Within PBEsol, F solute at the Σ17 (530)[001] symmetrical tilt GB in bcc Mo (one solute atom per 0.87 nm²) (remark: the same calculation in r2SCAN missed its lab check) is found to have an energy change on moving the solute from a substitutional site in bulk Mo to the most stable segregation site of -2.21 eV.